First-principles data

Hf1 Rh2 Ti1 (Fm-3m) | r2SCAN | plasma frequency 6.11 eV | rms Fermi velocity 4.48 ×10⁵ m/s | resistivity times mean free path 6.13 ×10⁻¹⁶ Ω m²
YRh2IrGa4 (R-3m) | r2SCAN | states at the Fermi level per eV per atom of its element (Y 4d) 0.47 | states at the Fermi level per eV per atom of its element (Rh 4d) 0.35 | states at the Fermi level per eV per atom of its element (Ir 5d) 0.23 | states at the Fermi level per eV per atom of its element (Ga 4s) 0.013 | states at the Fermi level per eV per atom of its element (Ga 4p) 0.19